DD-RSH-CAM predicts that TmGaO$_{3}$ in P6$_{3}$cm, no. 185 (remark: 4f levels left out) has a computed excess of the least direct gap over the band gap by DD-RSH-CAM of 0.10 eV.
DD-RSH-CAM gives ringwoodite (magnesium orthosilicate) a computed excess of the least direct gap over the band gap by DD-RSH-CAM of 0.03 eV.
DD-RSH-CAM predicts that ordered Sc$_{0.25}$Al$_{0.75}$N in Amm2, no. 38 has a computed excess of the least direct gap over the band gap by DD-RSH-CAM of 0.21 eV.
DD-RSH-CAM with spin-orbit coupling gives Zn4BeS5 in I-4m2 a computed excess of the least direct gap over the band gap by DD-RSH-CAM of 0.00 eV.
DD-RSH-CAM predicts that magnesium perchlorate (Mg(ClO$_{4}$)$_{2}$) in P2$_{1}$/c, no. 14 has a computed excess of the least direct gap over the band gap by DD-RSH-CAM of 0.04 eV.
DD-RSH-CAM with spin-orbit coupling gives MgCd$_{2}$Se$_{3}$ in Imm2, no. 44 a computed excess of the least direct gap over the band gap by DD-RSH-CAM of 0.00 eV.
DD-RSH-CAM predicts that SiS in Cmcm has a computed excess of the least direct gap over the band gap by DD-RSH-CAM of 0.08 eV.
DD-RSH-CAM with spin-orbit coupling gives strontium squarate (SrC$_{4}$O$_{4}$) in I4/mcm, no. 140 a computed excess of the least direct gap over the band gap by DD-RSH-CAM of 0.36 eV.
DD-RSH-CAM with spin-orbit coupling predicts that β-strontium orthosilicate has a computed excess of the least direct gap over the band gap by DD-RSH-CAM of 0.03 eV.
DD-RSH-CAM with spin-orbit coupling predicts that ordered In$_{0.75}$Ga$_{0.25}$P in P-43m, no. 215 has a computed excess of the least direct gap over the band gap by DD-RSH-CAM of 0.00 eV.
DD-RSH-CAM gives Nd$_{3}$GaO$_{6}$ in Cmc2$_{1}$, no. 36 (remark: 4f levels left out) a computed excess of the least direct gap over the band gap by DD-RSH-CAM of 0.15 eV.
DD-RSH-CAM with spin-orbit coupling predicts that YHfF$_{7}$ in P2$_{1}$, no. 4 has a computed excess of the least direct gap over the band gap by DD-RSH-CAM of 0.02 eV.